DFT results

Task: estimate the vdW-DF-C09 result for rhombohedral intermetallic PtAgCu₅Al(112̄0) surface in #160 (10.4 Å thick layer) (remark: doubtful: it includes the strain energy of another functional's geometry).
Answer: surface energy 1.9 J/m2

Task: estimate the HSE12s result for the (11-20) surface of CuIrS2 in R-3m (7.1 Å film).
Answer: calculated band gap 1.2 eV

Q: What does PET-OMat-S (machine-learned potential) give for rhombohedral Ti₂Si₅C₇ in #160?
A: The bulk modulus is 186 GPa.

Q: What does PBEsol+DMFT give for monoclinic Co₂AsPS₂ in #6?
A: The calculated band gap is 0.0 eV.

Q: What does DFT (r2SCAN) give for NaBa2O6At in Fm-3m (remark: doubtful)?
A: The hole mass (harmonic mean over directions) is 1.668 m_e.

Q: What does PET-OMAD-S (machine-learned potential) give for hexagonal intermetallic BaTiBi₃(101̄0) surface in #194 (19.5 Å thick layer)?
A: The surface energy is 0.2 J/m2.

Q: What does DFT (r2SCAN) give for a neutral Se monovacancy (v_Se) in cubic Ag₃VSe₄ (silver vanadium selenide) in #215 (32-atom simulation cell, with respect to the elemental phases)?
A: The defect formation energy is 1.8 eV.

Q: What does rev-vdW-DF2 give for monoclinic intermetallic Ba₆Cu₃Al₂Ga₁₉ in #5 (intermediate pair) (remark: doubtful: it includes the strain energy of another functional's geometry)?
A: The interaction energy of the pair (negative for attraction) is 0.031 eV.

Q: What does MS-PBEl give for a substitutional Sb impurity at the Mo site (Sb_Mo) (site 2 of 2) in orthorhombic TiMo₂TaSe₈ (titanium molybdenum tantalum selenide) in #25 (1 out of 8)?
A: The density of states within about 0.4 eV of the Fermi level is 0.453 states/eV per atom.

Task: estimate the PBEsol+DMFT result for MnPd5Ga in P4/mmm.
Answer: largest lasting moment of a d shell in the paramagnet 4.098 μB and largest instantaneous moment of a d shell 4.184 μB

Task: estimate the MS2 result for a substitutional Rb impurity at the Ba site (Rb_Ba) in monoclinic BaSb₂P in #12 (1 out of 8).
Answer: calculated gap between filled and empty levels 0.000 eV

Q: What does mBEEF give for a substitutional W impurity at the Nb site (W_Nb) in rock-salt niobium carbide in #225 (1 out of 16)?
A: The density of states within about 0.4 eV of the Fermi level is 0.350 states/eV per atom.

Q: What does DFT (LDA) give for monoclinic FeMnSc₂CGe₂(010) surface in #8 (9.2 Å thick layer)?
A: The work function is 4.1 eV.

Task: estimate the DFT-PBEsol result for a neutral Ir antisite on the Ge site (Ir_Ge) (5-fold site) in monoclinic IrGe₂ (iridium germanide) in #12 (36 atoms per supercell).
Answer: density of states within about 0.4 eV of the Fermi level 0.424 states/eV per atom

Task: estimate the hybrid DFT (HSE06) result for orthorhombic Ga₃PAs₂(110) surface in #20 (15.9 Å thick layer).
Answer: electron affinity 3.7 eV

Task: estimate the HSEsol result for the (100) surface of Mn2Hg5 in P4/mbm (14.6 Å film) (remark: doubtful: it includes the strain energy of another functional's geometry).
Answer: surface energy 0.7 J/m2

Q: What does MACE-MPA-0+D3(BJ) (machine-learned potential) give for tetragonal Sc₅In₃N₈ (scandium indium nitride) in #99?
A: The shear modulus (Hill average) is 128.5 GPa, the Young's modulus (Hill average) is 315.1 GPa, the elastic constant C11 is 384.8 GPa, the elastic constant C12 is 83.04 GPa, the elastic constant C13 is 115.2 GPa and the elastic constant C33 is 329.7 GPa.

Task: estimate the hybrid DFT (HSE06) result for the (100) surface of tetragonal CaBe₂N₂ (calcium beryllium nitride) in #140 (11.1 Å thick layer).
Answer: calculated smallest direct gap 3.205 eV

Task: estimate the DFT (LDA) result for orthorhombic intermetallic Pt₃Ni in #47.
Answer: density of states within about 0.2 eV of the Fermi level 1.908 states/eV per atom, mean Fermi velocity 2.632 10⁵ m/s, spin polarisation near the Fermi level -22.71 % and largest spin moment on one atom 0.555 μB

Task: estimate the PET-MAD-S 1.6 (machine-learned potential) result for Cu3Au-type Pt₃Ti(311) surface (5.9 Å thick layer).
Answer: surface energy 2.3 J/m2

Task: estimate the DFT-PBEsol result for a neutral Cl interstitial in RbKTl2Cl4 in P2/m (32-atom cell, from the pure elements).
Answer: defect formation energy 0.8 eV

Task: estimate the DFT (LDA) result for a neutral S monovacancy (V_S) (site 2 of 4) in triclinic K₂B₂S₇ in #2 (44 atoms per supercell).
Answer: calculated widest gap near the Fermi level 2.086 eV and calculated gap between filled and empty levels 2.086 eV

Task: estimate the DFT-PBEsol result for a substitutional Co impurity at the Hg site (Co_Hg) in cinnabar-type mercury telluride (doped with 16.7% cobalt).
Answer: mean distance from the doped site to its 2 nearest neighbours 2.634 Å and change in volume per atom -9.636 %

Q: What does mBEEF give for a substitutional Ru impurity at the Al site (Ru_Al) in CsCl-type rhodium aluminide (doped with 6.25% ruthenium) (remark: doubtful)?
A: The net spin moment of the cell is 2.085 μB and the largest spin moment on one atom is 0.952 μB.

Q: What does DFT (r2SCAN) give for a substitutional I impurity at the Te site (I_Te) in cubic Na₃TeF in #221 (1 out of 8) (remark: doubtful)?
A: The reflectance at 589 nm is 6.396 %, the refractive index at 589 nm is 1.603, the extinction coefficient at 589 nm is 0.274, the refractive index at 193 nm is 1.751 and the extinction coefficient at 193 nm is 1.233.

Task: estimate the DFT (r2SCAN) result for tetragonal intermetallic Mg₂Sc₂Cu(110) surface in #139 (4.6 Å thick layer).
Answer: surface energy 1.1 J/m2

Q: What does hybrid DFT (HSE06) give for tetragonal MgZrN₂ (magnesium zirconium nitride) in #141?
A: The volume is 11 Å³/atom.

Task: estimate the MACE-MPA-0 (machine-learned potential) result for hexagonal V₄AgGaC₂ (vanadium silver gallium carbide) in #187.
Answer: lowest optical phonon at the zone centre (negative if imaginary) 66.04 cm⁻¹

Task: estimate the r²SCAN+SOC result for a neutral Ga antisite on the Si site (Ga_Si) in monoclinic Pt₂GaSi (platinum gallium silicide) in #11 (32 atoms per supercell).
Answer: density of states within about 0.4 eV of the Fermi level 0.223 states/eV per atom

Q: What does DFT (LDA) give for tetragonal intermetallic NiCu₂Zn₃ in #123?
A: The volume is 11 Å³/atom.

Q: What does hybrid DFT (HSE06) give for a substitutional Ta impurity at the Ti site (Ta_Ti) (14-fold site) in hexagonal Ti₆Ga₂C (titanium gallium carbide) in #189 (1 out of 18)?
A: The substitution energy is 0.2 eV.

Q: What does optB88-vdW give for the (010) surface of orthorhombic Y₂IrSi (yttrium iridium silicide) in #38 (6.2 Å thick layer)?
A: The density of states within about 0.2 eV of the Fermi level is 0.777 states/eV per atom.